Simulation summary

Ba2Au4Zn3Ga (P-4m2), neutral Au-on-Zn antisite (5-fold site), 30-atom cell; r2SCAN; mean outward shift of the defect site's first shell of neighbours: 0.200 Å; largest shift of a host atom: 0.212 Å
orthorhombic Gd₂Ni₈SiGe (Immm, orthorhombic); HSE06; volume: 13.8 Å³/atom
hexagonal Co₂Al₅ (P6₃/mmc, hexagonal); r2SCAN; density of states within about 0.4 eV of the Fermi level: 0.255 states/eV per atom
Sn7Ge7Si2 (P3m1), neutral Ge vacancy (site 7 of 7), 48-atom cell, from the pure elements; MACE-MPA-0 (machine-learned potential); formation energy: 0.96 eV